Task: estimate the r2SCAN with HSE06 band edges result for a sulfur self-interstitial (S_i) in Na2Cu2ZrS4 (C2/m, No. 12) (in the growth that favours it most).
Answer: defect formation energy with E_F halfway between the VBM and CBM 1.76 eV